First-principles data

| Crystal | Symmetry | Case | Functional | Remark | Result |
|---|---|---|---|---|---|
| gaseous OsOF2⁺ | - | doublet, cation of: difluorooxoosmium | ωB97X-D3(BJ) | - | harmonic wavenumber (mode 1 of 6 in ascending order) 177 cm-1; harmonic wavenumber (mode 2 of 6 in ascending order) 178 cm-1; harmonic wavenumber (mode 3 of 6 in ascending order) 217 cm-1; harmonic wavenumber (mode 4 of 6 in ascending order) 788 cm-1; harmonic wavenumber (mode 5 of 6 in ascending order) 792 cm-1; harmonic wavenumber (mode 6 of 6 in ascending order) 1200 cm-1 |
| gaseous MnI(CO)4 | - | name: tetracarbonyliodomanganese | B2GP-PLYP-D3(BJ)//ωB97X-D3(BJ) | not checked against measurements; the double hybrid and the other functionals disagree | vertical ionization energy 9.35 eV |
| bare tungsten(110) | - | reaction HfCp(NMe2)3 → Hf(C5H5)(NMe2)2* + NMe2* (HfCp(NMe2)3 = (cyclopentadienyl)tris(dimethylamido)hafnium) at a full inhibitor layer of ethanol (bound by EtOH → C2H5O* + ½ H2; 6.7 per nm²), 10 Pa gas pressure, 1.48 nm² cell | transition-state theory on optB88-vdW//r2SCAN+rVV10 | not checked against measurements; from a constrained structure, not a true saddle; the inhibitors move aside, over an unknown barrier; with estimated vibrations | log10 of the rate constant of the reaction from the adsorbed state in s⁻¹ (250 °C) -43.0 |
| beta-Ga2O3 | C2/m | vacancy on O's site, threefold (two tetrahedral Ga neighbors) O site, neutral, 1e20 defects/cm³ | r2SCAN + T-matrix and Boltzmann transport | this method missed its lab check; a lower structure may have been missed; this charge state may not be the stable one | mean phonon-defect scattering rate (1.5 THz) 0.78 ns⁻¹; mean phonon-defect scattering rate (2 THz) 3.1 ns⁻¹; mean phonon-defect scattering rate (3 THz) 34 ns⁻¹; mean phonon-defect scattering rate (4 THz) 43 ns⁻¹; mean phonon-defect scattering rate (6 THz) 60 ns⁻¹ |